Calculated properties

Task: estimate the HSE06@PBE result for rock-salt MgS (space group Fm-3m).
Answer: calculated band gap 3.9 eV

Task: estimate the GGA-PBEsol result for the (11-20) surface of In2CO (space group P-6m2) (5.8 Å film).
Answer: work function 4.7 eV